SnTiS<sub>2</sub>Se<sub>2</sub> in Cm / r2SCAN+rVV10 / calculated band gap 0.00 eV